K3P (#194), V_P center; a hydrogen-like model (on r²SCAN+rVV10's band mass) (remark: a hydrogen-like estimate); donor ionization energy ΔED from the conduction band edge: 0.02 eV
Li2Si3C3 (#156); r2SCAN; volumetric mass density: 2.32 g cm⁻³; cohesive energy Ec: 5.17 eV/atom
HfCaGeO5 (#15); PBE; volumetric mass density: 5.61 g cm⁻³; decomposition energy (negative if stable): -6 meV atom⁻¹; cohesive energy Ec: 6.21 eV/atom
TaLaON2 (#24); r²SCAN+rVV10; volumetric mass density: 9.18 g cm⁻³; decomposition energy (negative if stable): 24 meV atom⁻¹; cohesive energy Ec: 7.30 eV/atom
LaScS4 (P21); r²SCAN+rVV10; volumetric mass density: 4.18 g cm⁻³; decomposition energy (negative if stable): 101 meV atom⁻¹; cohesive energy Ec: 5.37 eV/atom
CoLiF4 (#14); r²SCAN+rVV10; volumetric mass density: 3.76 g cm⁻³; cohesive energy Ec: 4.25 eV/atom
Cu3Co3O8 (Imm2); r2SCAN; volumetric mass density: 6.13 g cm⁻³; decomposition energy (negative if stable): 44 meV atom⁻¹; cohesive energy Ec: 4.48 eV/atom; N(EF): 0.38 per eV per atom
MoFeO4 (#109); r²SCAN+U; cell volume per atom: 10.9 A^3/atom
Mn4Br5Cl5 (#8); r²SCAN+rVV10; cell volume per atom: 24.9 A^3/atom
CoCaGe (#129), double counting: fixed, kelvin: 600; PBEsol+DMFT at 600 K with a fixed double counting, paramagnetic; DMFT-calculated electronic gap of the paramagnet: 0.0 eV; DFT+DMFT mass enhancement factor: 1.5; γ per formula unit (DMFT): 15.7 mJ/(mol K²); largest long-lived local moment of the paramagnet along a single axis from dynamical mean-field theory: 0.4 μ_B; largest instantaneous local magnetic moment along one axis from DMFT: 1.43 μ_B
wurtzite-kesterite ZnCu2SiS4; HSE06; calculated min. direct gap: 3.06 eV; vs lab value: ZnCu2SiS4 (wurtz-stannite, Pmn21): smallest direct gap 3.32 eV (300 K)
antifluorite Li2Te; derived from diffusion Monte Carlo on cohesion (with LDA's fixed nodes, against r²SCAN+rVV10); DMC lowering of the cohesive energy: -0.01 eV/atom
He2MnMoF6 (#225); r2SCAN; cell volume per atom: 13.3 A^3/atom
cubic CaTlF3; HSE06; calculated min. direct gap: 5.79 eV; volumetric mass density: 5.55 g cm⁻³; decomposition energy (negative if stable): 27 meV atom⁻¹
NiCoSe2 (P-3m1); r2SCAN; total magnetic moment per atom: 0.25 μ_B/atom
CrMnLi2O4 (#15); r2SCAN; total magnetic moment per atom: 0.00 μ_B/atom